DFT results

formula & space group & case & method & remark & computed band gap [eV] & measured \\
\hline
PtTe & Fm$\bar{3}$m & - & DFT (PBE) & - & 0.00 & PtTe (orthorhombic): band gap 0 eV (a metal, no gap) \\
RuSn$_{2}$ & I4/mcm & at 5 GPa & DFT (PBEsol) & - & 0.00 & - \\
Rb$_{2}$Ge$_{2}$H$_{5}$Br & P4/mmm & - & r2SCAN meta-GGA & - & 0.00 & - \\
S (sulfur) & P3$_{1}$21 & - & HSE06+D3(BJ) & - & 2.83 & S (orthorhombic, Fddd): band gap 2.6 eV \\
Mg$_{2}$AsCl & P3m1 & -1.2% biaxial strain parallel to (0001) & GW (G0W0@LDA) & - & 1.87 & - \\
InSb$_{3}$Te$_{6}$ & R3m & - & DFT-LDA & - & 0.00 & - \\
PbTiN2 & R-3m & at 6 GPa & DFT-LDA & - & 0.00 & - \\
Cd3S2Se & P3m1 & - & mBJ & - & 2.20 & - \\
GeSiS$_{2}$Se$_{2}$ & C2 & [001] axis strained uniaxially by +1% & HSE06@PBE & - & 2.56 & - \\
OsSnO & Pmn2$_{1}$ & - & DFT (PBEsol) & doubtful: the gap is so narrow that the bands may be crossed or inverted & 0.11 & - \\
MgZnAsF & P3m1 & at 2 GPa & HSE06@PBE & - & 1.42 & - \\
Nb$_{2}$Mo$_{2}$SSe$_{7}$ & P3m1 & ε$_{biax}$ = +1% in the (0001) plane, all other strains zero & GFN1-xTB (tight binding) & - & 0.00 & - \\